Computed values

crystal & symmetry & system & theory & remark & enthalpy of formation [eV atom⁻¹] & measured \\
\hline
MoCo3NiSi7 & Pmm2 & - & MS2 & doubtful: it includes the strain energy of another functional's geometry & -0.23 & - \\
tetragonal AlMg3Pt4 & No. 139 & - & HSE & - & -1.06 & - \\
Zn3S2Se & P-4m2 & - & WC & doubtful: it includes the strain energy of another functional's geometry & -0.78 & - \\
trigonal CaLi2Pb2Y & No. 164 & - & OFR2 & doubtful: it includes the strain energy of another functional's geometry & -0.57 & - \\
CsNa2As & R3m & - & r2SCAN+D3(BJ) & doubtful: it includes the strain energy of another functional's geometry & -0.48 & - \\
hexagonal CoInNi2Sb & No. 187 & - & OFR2 & doubtful: it includes the strain energy of another functional's geometry & -0.06 & - \\
monoclinic Au2ClF3 & No. 5 & - & rev-vdW-DF2 & doubtful: it includes the strain energy of another functional's geometry & -0.69 & - \\
rhombohedral AgGaSr2 & No. 160 & - & PET-OMat-S (machine-learned potential) & - & -0.30 & - \\
RhIn2 & Fm-3m & - & GGA-PBEsol & - & -0.29 & - \\
rhombohedral CrRh & No. 166 & - & r²SCAN & not the ground state; doubtful & 0.23 & - \\
rhombohedral N2Ni3 & No. 167 & - & GGA-PBEsol & - & 0.37 & - \\
trigonal N2SbU2 & No. 164 & - & r²SCAN & - & -1.39 & - \\
orthorhombic Ba2Bi2Sn & No. 71 & - & OFR2 & doubtful: it includes the strain energy of another functional's geometry & -0.80 & - \\
BaAgInGa2 & Imm2 & - & vdW-DF & doubtful: it includes the strain energy of another functional's geometry & -0.37 & - \\
fluorite-type O2Sn & No. 225 & - & LAK & - & -1.74 & O2Sn (tetragonal, P42/mnm): formation enthalpy -577.63 kJ/mol (298 K) \\
PuS & P63/mmc & started as wurtzite & SevenNet-0 (machine-learned potential) & - & -1.62 & PuS (Fm-3m): formation enthalpy -105 kcal/mol (298 K) \\
monoclinic NbO2 & No. 12 & - & GGA-PBEsol & - & -2.58 & NbO2 (I41/a): formation enthalpy -2.751 eV/atom (298 K) \\
trigonal B2F2O3Pb & No. 157 & - & rev-vdW-DF2 & - & -2.55 & - \\
rhombohedral RhSe2Tl & No. 166 & - & r²SCAN & - & -0.47 & - \\
RbKNaBi & P63mc & - & rSCAN & - & -0.49 & - \\
rhombohedral Br2GeSc2 & No. 166 & - & r2SCAN+D3(BJ) & - & -1.66 & - \\
monoclinic AlIn3Mo2Sc & No. 8 & - & GGA-PBEsol & - & -0.04 & - \\
monoclinic Ca2O12Pd2SeTe & No. 5 & - & MACE-MPA-0 (machine-learned potential) & - & -1.43 & - \\
rhombohedral IrLiO6Si2 & No. 146 & - & MS2 & doubtful: it includes the strain energy of another functional's geometry & -1.97 & - \\
Ag4CuCl5 & R3m & - & MACE-MPA-0 (machine-learned potential) & - & -0.53 & - \\
InGaSTe & P3m1 & - & HSE06+D3(BJ) & doubtful: it includes the strain energy of another functional's geometry & -0.48 & - \\
monoclinic Ag2AlBiSe4 & No. 12 & - & r²SCAN & - & -0.43 & - \\
NbRu3O8 & C2/m & - & GGA-PBEsol & - & -1.52 & - \\
TaRh & Cmmm & - & DFT-LDA & doubtful: it includes the strain energy of another functional's geometry & -0.42 & - \\
trigonal Co5Pt2Rh & No. 156 & - & GGA-PBEsol & - & 0.05 & - \\
AuZn2Ga & P4/mmm & - & SCAN & - & -0.14 & - \\
trigonal CGe3Si2 & No. 156 & - & SevenNet-0 (machine-learned potential) & doubtful: it relaxed to a cell whose proportions differ from the given one's by over 8% & 0.32 & - \\